Calculated properties

Within B3LYP-D4/C-PCM with no outer waters, [Ge(C2O4)(OH)2(H2O)2] dissolved in water (octahedral, singlet, ligand bound by 2 carboxyl O; ligand, in any protonation state: oxalate) is found to have a min. Ge–O bond length (ligand carboxyl O) of 1.911 angstrom, a maximum Ge–O(carboxyl) bond distance of 1.919 angstrom, a length of the shortest Ge–OH bond of 1.803 angstrom, a maximum Ge–OH bond distance of 1.809 angstrom, a shortest germanium–water bond length of 2.040 angstrom and a max. germanium–water bond length r(Ge–Ow) of 2.101 angstrom.